Computed values

Q: What does r²SCAN give for the LiTi₂O₄ spinel(311) surface?
A: The surface formation energy is 1.27 J m-2.

Task: estimate the r²SCAN result for the V₆CoSi(221) surface (space group #200) (spin polarization neglected).
Answer: surface formation energy 2.93 J m-2

Q: What does r²SCAN give for the (001) surface of HoRh2Ge2 (space group I4/mmm)?
A: The surface formation energy is 1.27 J m-2.

Q: What does r²SCAN give for the (11-20) surface of Fe6CoGe (space group R-3m)?
A: The surface formation energy is 2.17 J m-2.

Task: estimate the r²SCAN result for the C₆H₅N₃(102) surface (space group #11).
Answer: surface formation energy 0.04 J m-2

Task: estimate the r²SCAN+rVV10 result for the Si₂BAs(111) surface (space group #122) (remark: may be polar).
Answer: surface formation energy 1.80 J m-2

Q: What does r²SCAN give for the (110) surface of LiCa4B3N6 (space group Im-3m) (remark: may be polar)?
A: The surface formation energy is 1.59 J m-2.

Task: estimate the r²SCAN+rVV10 result for the Dy₄Ni₃Ge(001) surface (space group #25) (spin polarization neglected).
Answer: surface formation energy 1.07 J m-2

Q: What does r²SCAN give for the ScCrC₂(10-14) surface (space group #194)?
A: The surface formation energy is 2.25 J m-2.

Q: What does r²SCAN give for the (111) surface of C15 ZrFe2 (space group Fd-3m)?
A: The surface formation energy is 2.42 J m-2.

Q: What does r²SCAN give for the Ba₂AgTe₄(113) surface (space group #115)?
A: The surface formation energy is 0.34 J m-2.

Task: estimate the r²SCAN result for the Ca₂Pt₇HgP₃(118) surface (space group #119).
Answer: surface formation energy 1.16 J m-2

Q: What does r²SCAN+rVV10 give for the (101) surface of TiCuGa2 (space group P4/mmm)?
A: The surface formation energy is 2.02 J m-2.

Task: estimate the r²SCAN result for the (20-21) surface of Zr3Ru3Ge2B (space group P-62m).
Answer: surface formation energy 2.20 J m-2

Q: What does r²SCAN give for the (100) surface of Ti2GeO6 (space group P42/mnm)?
A: The surface formation energy is 0.97 J m-2.

Q: What does r²SCAN+rVV10 give for the (0001) surface of PtICl (space group R-3m)?
A: The surface formation energy is 0.17 J m-2.

Q: What does r²SCAN give for the HgZn₇Te₈O₃₂(100) surface (space group #5)?
A: The surface formation energy is 1.40 J m-2.

Q: What does r²SCAN give for the CaCuIn₂(041) surface (space group #63)?
A: The surface formation energy is 0.81 J m-2.

Task: estimate the r²SCAN result for the MgWRu₂(331) surface (space group #225).
Answer: surface formation energy 2.83 J m-2

Q: What does r²SCAN give for the YIrSi(100) surface (space group #198)?
A: The surface formation energy is 1.72 J m-2.

Q: What does r²SCAN give for the Y₄Si₃(411) surface (space group #220)?
A: The surface formation energy is 1.43 J m-2.

Task: estimate the r²SCAN result for the Zn₂Si₂SbAs₃(30-1) surface (space group #5).
Answer: surface formation energy 0.73 J m-2

Q: What does r²SCAN give for the (10-2) surface of Rb2Sb4S7 (space group P21/c)?
A: The surface formation energy is 0.14 J m-2.

Q: What does r²SCAN give for the (11-1) surface of HfSnO4 (space group P2/c)?
A: The surface formation energy is 1.47 J m-2.